DFT results

MgAl2SiN4 (space group Pmn21), temperature: 500 / r2SCAN+rVV10 / c-axis κ_lat at 500 K from first-principles Boltzmann transport (r²SCAN) 55.01 W/m·K